| Formula | Space group | Method | Remark | Excess enthalpy over a mechanical mixture of Imm2 In₂AlAsSb₂ and Imm2 In₂GaAsSb₂ [meV atom⁻¹] |
|---|---|---|---|---|
| In4AlGaAs2Sb4 | Cm | PBE+D3(BJ) | doubtful: it includes the strain energy of another functional's geometry | 0.350 |